First-principles data

[BEEF-vdW on rescaled rev-vdW-DF2 geometries] O substituting for one Ru atom at a depth of 2.1 Å in Ru(0001), O moves off-site on relaxation (remark: the same calculation in rev-vdW-DF2 missed its lab check on pure metals): substitution energy of O for Ru (O referenced to gas-phase H2O minus H2, Ru to solid Ru) = 3.70 eV, solute segregation energy (zero at the corresponding site 4.2 Å deep, negative where this site is more stable) = -0.16 eV